| Crystal | Symmetry | System | Functional | Remark | Net spin moment of the cell [μB] | Largest spin moment on one atom [μB] |
|---|---|---|---|---|---|---|
| Ga3SbAs2 | P3m1, #156 | neutral missing Sb atom, 24-atom supercell | GGA-PBE | doubtful | 0.444 | 0.049 |